Calculated properties

* gas-phase dissociative electron attachment e⁻ + ZnMe(OtBu) → ZnMe + OtBu⁻: B2GP-PLYP-D3(BJ)//ωB97X-D3(BJ) (remark: not checked against measurements) thermochemical threshold energy at 0 K 2.08 eV
* single Mg atom on suspended single-layer 1T-ZrS2 with one V_S in the top face: HSE06+rVV10 on r2SCAN+rVV10 geometries (remark: the same calculation in r2SCAN+rVV10 missed its lab check) energy relative to the free atom (at the transition state for passing through) 0.48 eV, energy relative to an adatom on the pristine sheet (at the transition state for passing through) 2.14 eV
* pristine Pt(111), HfCl4 adsorbed on a full inhibitor layer of aniline (bound by aniline → aniline*; 1.8 per nm²), less one molecule per cell,, 1.67 nm² periodic slab, gas held at 10 Pa: transition-state theory on rev-vdW-DF2//r2SCAN+rVV10 (remark: not checked against measurements; with estimated vibrations) log10 of the equilibrium fractional coverage by the intact molecule, ignoring reactions (250 °C) 0.0
* polar orthorhombic ZrO2 (space group 29) with a cation-site Ge fraction of 6.25%, (001) film with εxx = εyy = -1% in the film plane, one Zr30Ge2O64 SQS supercell, all polar units switched together via the tetragonal phase: DFT-r2SCAN (remark: the same calculation in r2SCAN+rVV10 missed its lab check; real films switch at far lower fields) intrinsic coercive field from the path's steepest slope (forward) 9.2 MV/cm, intrinsic coercive field from the path's steepest slope (backward) 7.0 MV/cm
* low-density amorphous structure of InGaZnO4 at 5.24 grams per cubic centimetre, Ga atom (bonded to 4 O; 2.79 Å from the defect) at an O vacancy (charge +2; the missing O was bonded to 1 In, 1 Ga and 1 Zn; nearest metals In at 2.2 Å, Zn at 2.7 Å, Ga at 2.8 Å, Zn at 3.0 Å and Zn at 3.2 Å): DFT-r2SCAN (remark: not checked against measurements; a learned potential made the glass; without the cell's charged background, about 0.2 eV higher per unit of positive charge; with the core hole its sign may differ) initial-state Ga 1s binding-energy shift (relative to its element's mean in the defect-free film) 0.78 eV, initial-state Ga 1s binding-energy shift (relative to the same atom without the defect) 0.69 eV
* BaPtAs2 in Cmcm, geometry optimized at the r²SCAN level, axis convention c < a < b: DFT-PBEsol product ρλ of resistivity and mean free path (constant mean free path, along a) 18.1 ×10⁻¹⁶ Ω m², product ρλ of resistivity and mean free path (constant mean free path, along b) 50.2 ×10⁻¹⁶ Ω m², product ρλ of resistivity and mean free path (constant mean free path, along c) 15.7 ×10⁻¹⁶ Ω m², product ρλ of resistivity and mean free path (constant mean free path, from the conductivity's mean over directions) 21.6 ×10⁻¹⁶ Ω m²
* aqueous reaction H2O + H10OSi5 (SMILES O[SiH]1[SiH2][SiH2][SiH2][SiH2]1) → SiH(OH)2(SiH2SiH2SiH2SiH3), solutes in molecular (undissociated) form, 1 M in pure water, implicit solvation only: r2SCAN-D4/SMD//B3LYP-D4 (remark: checked against only a few measurements) Gibbs energy of reaction at 25 °C -83.0 kJ/mol
* AlO + O channel of gas-phase AlO2 dissociation: ωB97M-V//ωB97X-D3(BJ) (remark: not checked against measurements) bond dissociation energy at 0 K 3.81 eV